formula, symmetry, method, enthalpy of formation [eV per atom], experiment
C14H6Cl2CuN2O8, P-1, r2SCAN+rVV10, -0.3, -
ZnCuNb, I4mm, r²SCAN, -0.1, -
Ag4AuBr5, R3m, r2SCAN+rVV10, -0.2, -
FeTiO3, P1, r2SCAN+U, -2.6, "FeTiO3 (ilmenite, R-3): formation enthalpy -288.5 kcal/mol"
TlC3H2S, P-1, r²SCAN, 0.0, -
Ni15ZrSi4, P4/mmm, r²SCAN, -0.4, -
C8H12CaN2O8, P21/c, r2SCAN+rVV10, -0.8, -
Heusler Zn2MgY, -, r²SCAN, -0.4, -
Tl6I5Cl, C2/m, r2SCAN+rVV10, -0.8, -
LiK3Rb2I6, C2/m, r2SCAN+rVV10, -1.6, -
BiI3O9, P21/c, r²SCAN, -0.5, -
Sn4Rh2Ni, C2/m, r²SCAN, -0.3, -
KZnTiSe3, P21/m, r2SCAN+rVV10, -1.2, -
GaPt2Mg3, Ibam, r²SCAN, -0.7, -
SnPt8Rh2, C2/m, r²SCAN, -0.1, -
NaHg2I5, P1, r2SCAN+rVV10, -0.6, -